Calculated properties

Task: estimate the r²SCAN result for a Si dangling bond (backed by two N and one O) with Sb in place of the Si near the interface of Si4O5N2 on Si(001) (1.9 Å into the amorphous Si4O5N2 from interface 1) (remark: one site in one model; not checked against measurements).
Answer: passivation reaction energy (negative if exothermic) exchanging atoms with rhombohedral Sb and Si (Fermi level at mid-gap of Si) 1.48 eV